Calculated properties

Si on Hf's site next to interstitial N in monoclinic HfO2 (P21/c) (charge +2, spin 1/2, about C1 symmetry) was studied in HSE06, where its net spin on all the Hf atoms equals 0.03 electrons, its net spin on all the N atoms equals 0.59 electrons, its net spin on all the O atoms equals 0.38 electrons and its net spin on all the Si atoms equals 0.01 electrons.